Computed values

crystal; system; method; remark; result
gaseous ZrCpCl2⁺; singlet, cation of: dichloro(cyclopentadienyl)zirconium; ωB97X-D3(BJ); -; "stockholder (Hirshfeld) charge on Zr 0.85 e; Hirshfeld (stockholder) charge of coordinated cyclopentadienyl 0.35 e; Hirshfeld net atomic charge on each chlorine -0.10 e"
gaseous Zr(NHMe)(OMe)3⁻; doublet, anion of: trimethoxo(methylamido)zirconium; ωB97X-D3(BJ); the ion is at best metastable; "stockholder (Hirshfeld) charge on Zr 0.45 e; Hirshfeld charge on the methylamido ligand -0.33 e; least positive Hirshfeld partial charge on a methoxide ligand -0.38 e; most positive Hirshfeld partial charge on a single methoxide ligand -0.37 e; spin population (Hirshfeld) of the zirconium atom 0.81; Hirshfeld spin population on the methylamido ligand 0.03"
gaseous ZrCpF⁺; doublet, cation of: (cyclopentadienyl)fluorozirconium; ωB97X-D3(BJ); -; "stockholder (Hirshfeld) charge on Zr 1.05 e; Hirshfeld (stockholder) charge of coordinated cyclopentadienyl 0.21 e; stockholder (Hirshfeld) charge on F -0.26 e; spin population (Hirshfeld) of the zirconium atom 0.88; Hirshfeld spin population on the Cp ligand 0.12; spin population (Hirshfeld) of the fluorine atom 0.00"
gaseous Zr(NMe2)4⁺; doublet, cation of: tetrakis(dimethylamido)zirconium (TDMAZ); ωB97X-D3(BJ); -; "stockholder (Hirshfeld) charge on Zr 0.69 e; least positive Hirshfeld partial charge on a dimethylamido (NMe2) ligand -0.03 e; maximum Hirshfeld group charge q(NMe2) of an individual dimethylamido ligand 0.38 e; spin population (Hirshfeld) of the zirconium atom 0.00; Hirshfeld spin population per dimethylamido ligand (lowest value) 0.02; maximum Hirshfeld spin population on a single dimethylamido ligand 0.93"
gaseous ZrS2; name: zirconium disulfide; ωB97X-D3(BJ); -; "stockholder (Hirshfeld) charge on Zr 0.80 e; Hirshfeld net atomic charge on each sulfur -0.40 e"
gaseous ZrCp2Me⁺; singlet, cation of: bis(cyclopentadienyl)(methyl)zirconium; ωB97X-D3(BJ); -; "stockholder (Hirshfeld) charge on Zr 0.68 e; Hirshfeld charge of each Cp ring 0.21 e; Hirshfeld charge of the methyl ligand -0.10 e"
gaseous Zr(OH)⁺; triplet, cation of: hydroxozirconium; ωB97X-D3(BJ); -; "stockholder (Hirshfeld) charge on Zr 1.06 e; Hirshfeld charge on the OH ligand -0.06 e; spin population (Hirshfeld) of the zirconium atom 1.98; Hirshfeld fragment spin population ρ_spin of the hydroxo ligand 0.02"
gaseous ZrCl3(OMe); name: trichloro(methoxo)zirconium; ωB97X-D3(BJ); -; "stockholder (Hirshfeld) charge on Zr 0.70 e; Hirshfeld net atomic charge on each chlorine -0.20 e; Hirshfeld charge on the methoxy ligand -0.11 e"
gaseous Zr(OiPr)4; name: tetraisopropoxozirconium; ωB97X-D3(BJ); -; "stockholder (Hirshfeld) charge on Zr 0.81 e; Hirshfeld charge on each isopropoxo ligand -0.20 e"
gaseous ZrCl3(OCH2CF3); name: trichloro(2,2,2-trifluoroethoxo)zirconium; ωB97X-D3(BJ); -; "stockholder (Hirshfeld) charge on Zr 0.70 e; Hirshfeld net atomic charge on each chlorine -0.18 e; Hirshfeld charge on the 2,2,2-trifluoroethoxo ligand -0.15 e"
gaseous ZrF(OH); name: fluoro(hydroxo)zirconium; ωB97X-D3(BJ); a ground state's spin is unsure; "stockholder (Hirshfeld) charge on Zr 0.54 e; stockholder (Hirshfeld) charge on F -0.32 e; Hirshfeld charge on the OH ligand -0.22 e; spin population (Hirshfeld) of the zirconium atom 1.95; spin population (Hirshfeld) of the fluorine atom 0.02; Hirshfeld fragment spin population ρ_spin of the hydroxo ligand 0.03"
gaseous ZrCl4(OMe2)⁺; doublet, cation of: tetrachloro(dimethyl ether)zirconium; ωB97X-D3(BJ); -; "stockholder (Hirshfeld) charge on Zr 0.65 e; least positive chlorine partial atomic charge (Hirshfeld) -0.08 e; Hirshfeld charge of the most positive chlorine atom 0.07 e; Hirshfeld charge on the dimethyl ether ligand 0.43 e; spin population (Hirshfeld) of the zirconium atom 0.01; lowest Hirshfeld spin population among the chlorine atoms 0.00"
gaseous ZrCl3(StBu)⁺; doublet, cation of: (tert-butanethiolato)trichlorozirconium; ωB97X-D3(BJ); -; "stockholder (Hirshfeld) charge on Zr 0.67 e; least positive chlorine partial atomic charge (Hirshfeld) -0.09 e; Hirshfeld charge of the most positive chlorine atom -0.07 e; Hirshfeld charge on the tert-butanethiolato ligand 0.57 e; spin population (Hirshfeld) of the zirconium atom 0.04; lowest Hirshfeld spin population among the chlorine atoms 0.00"
gaseous Zr(OMe)2⁻; doublet, anion of: dimethoxozirconium; ωB97X-D3(BJ); -; "stockholder (Hirshfeld) charge on Zr -0.20 e; Hirshfeld charge on each methoxy ligand -0.40 e; spin population (Hirshfeld) of the zirconium atom 1.01; integrated Hirshfeld spin density on each methoxo ligand 0"
gaseous ZrCl3(NMe2)⁻; doublet, anion of: trichloro(dimethylamido)zirconium; ωB97X-D3(BJ); -; "stockholder (Hirshfeld) charge on Zr 0.37 e; Hirshfeld net atomic charge on each chlorine -0.36 e; dimethylamido ligand charge (Hirshfeld) -0.27 e; spin population (Hirshfeld) of the zirconium atom 0.82; spin population (Hirshfeld) of each chlorine atom 0.04; Hirshfeld spin population of the NMe2 group 0.06"
gaseous ZrCl⁻; triplet, anion of: zirconium monochloride; ωB97X-D3(BJ); -; "stockholder (Hirshfeld) charge on Zr -0.60 e; stockholder (Hirshfeld) charge on Cl -0.40 e; spin population (Hirshfeld) of the zirconium atom 1.95; spin population (Hirshfeld) of the chlorine atom 0.05"
gaseous ZrEt4; name: tetraethylzirconium; ωB97X-D3(BJ); -; "stockholder (Hirshfeld) charge on Zr 0.69 e; charge per ethyl group (Hirshfeld) -0.18 e"
gaseous Zr(SiCl3)Cl3⁺; doublet, rearranged, cation of: trichloro(trichlorosilyl)zirconium; ωB97X-D3(BJ); -; "stockholder (Hirshfeld) charge on Zr 0.61 e; spin population (Hirshfeld) of the zirconium atom 0.49"
gaseous ZrHF; name: fluorohydridozirconium; ωB97X-D3(BJ); -; "stockholder (Hirshfeld) charge on Zr 0.49 e; stockholder (Hirshfeld) charge on H -0.21 e; stockholder (Hirshfeld) charge on F -0.28 e; spin population (Hirshfeld) of the zirconium atom 1.96; spin population (Hirshfeld) of the hydrogen atom 0.02; spin population (Hirshfeld) of the fluorine atom 0.02"
gaseous ZrF(NMe2)2⁻; singlet, anion of: bis(dimethylamido)fluorozirconium; ωB97X-D3(BJ); -; "stockholder (Hirshfeld) charge on Zr 0.07 e; stockholder (Hirshfeld) charge on F -0.35 e; net charge on each dimethylamido ligand from Hirshfeld population analysis -0.36 e"
gaseous ZrF4(OMe2)⁻; doublet, anion of: (dimethyl ether)tetrafluorozirconium; ωB97X-D3(BJ); the ion is at best metastable; "stockholder (Hirshfeld) charge on Zr 0.43 e; least positive fluorine partial atomic charge (Hirshfeld) -0.37 e; Hirshfeld charge of the most positive fluorine atom -0.36 e; Hirshfeld charge on the dimethyl ether ligand 0.02 e; spin population (Hirshfeld) of the zirconium atom 0.87; lowest Hirshfeld spin population among the fluorine atoms 0.02"
gaseous ZrMeF3; name: trifluoro(methyl)zirconium; ωB97X-D3(BJ); -; "stockholder (Hirshfeld) charge on Zr 0.97 e; Hirshfeld charge of the methyl ligand -0.15 e; Hirshfeld net atomic charge on each fluorine -0.27 e"
gaseous ZrCpBr⁻; quartet, anion of: bromo(cyclopentadienyl)zirconium; ωB97X-D3(BJ); a ground state's spin is unsure; "stockholder (Hirshfeld) charge on Zr -0.03 e; Hirshfeld (stockholder) charge of coordinated cyclopentadienyl -0.56 e; stockholder (Hirshfeld) charge on Br -0.42 e; spin population (Hirshfeld) of the zirconium atom 2.34; Hirshfeld spin population on the Cp ligand 0.61; spin population (Hirshfeld) of the bromine atom 0.06"
gaseous ZrF3Cl; name: chlorotrifluorozirconium; ωB97X-D3(BJ); -; "stockholder (Hirshfeld) charge on Zr 0.96 e; Hirshfeld net atomic charge on each fluorine -0.26 e; stockholder (Hirshfeld) charge on Cl -0.19 e"
gaseous ZrMe2⁺; doublet, cation of: dimethylzirconium; ωB97X-D3(BJ); -; "stockholder (Hirshfeld) charge on Zr 1.08 e; Hirshfeld charge on each CH3 ligand -0.04 e; spin population (Hirshfeld) of the zirconium atom 0.95; Hirshfeld spin population per CH3 ligand 0.02"
gaseous Zr(NMe2); name: (dimethylamido)zirconium; ωB97X-D3(BJ); a ground state's spin is unsure; "stockholder (Hirshfeld) charge on Zr 0.12 e; dimethylamido ligand charge (Hirshfeld) -0.12 e; spin population (Hirshfeld) of the zirconium atom 0.99; Hirshfeld spin population of the NMe2 group 0.01"
gaseous ZrCl2(NH2)⁺; singlet, cation of: amidodichlorozirconium; ωB97X-D3(BJ); -; "stockholder (Hirshfeld) charge on Zr 1.08 e; Hirshfeld net atomic charge on each chlorine -0.06 e; q_Hirshfeld(NH2 ligand) 0.03 e"
gaseous ZrF(NMe2)⁺; doublet, cation of: (dimethylamido)fluorozirconium; ωB97X-D3(BJ); -; "stockholder (Hirshfeld) charge on Zr 1.04 e; stockholder (Hirshfeld) charge on F -0.21 e; dimethylamido ligand charge (Hirshfeld) 0.17 e; spin population (Hirshfeld) of the zirconium atom 0.98; spin population (Hirshfeld) of the fluorine atom 0.01; Hirshfeld spin population of the NMe2 group 0.01"
gaseous ZrCl(OH)3; name: chlorotrihydroxozirconium; ωB97X-D3(BJ); -; "stockholder (Hirshfeld) charge on Zr 0.83 e; stockholder (Hirshfeld) charge on Cl -0.25 e; net charge of each hydroxo group from Hirshfeld population analysis -0.19 e"
gaseous ZrCp(NMe2)3⁺; doublet, cation of: (cyclopentadienyl)tris(dimethylamido)zirconium; ωB97X-D3(BJ); -; "stockholder (Hirshfeld) charge on Zr 0.59 e; Hirshfeld (stockholder) charge of coordinated cyclopentadienyl 0.11 e; least positive Hirshfeld partial charge on a dimethylamido (NMe2) ligand -0.06 e; maximum Hirshfeld group charge q(NMe2) of an individual dimethylamido ligand 0.36 e; spin population (Hirshfeld) of the zirconium atom -0.01; Hirshfeld spin population on the Cp ligand 0.05"
gaseous ZrCl3(NCO); name: trichloro(isocyanato)zirconium; ωB97X-D3(BJ); -; "stockholder (Hirshfeld) charge on Zr 0.73 e; Hirshfeld net atomic charge on each chlorine -0.17 e; Hirshfeld charge on the isocyanato ligand -0.23 e"
gaseous Zr(SiMe3)Cl3⁻; doublet, anion of: trichloro(trimethylsilyl)zirconium; ωB97X-D3(BJ); -; "stockholder (Hirshfeld) charge on Zr 0.31 e; Hirshfeld charge on the trimethylsilyl ligand -0.35 e; least positive chlorine partial atomic charge (Hirshfeld) -0.35 e; Hirshfeld charge of the most positive chlorine atom -0.31 e; spin population (Hirshfeld) of the zirconium atom 0.81; Hirshfeld spin population on the trimethylsilyl ligand 0.08"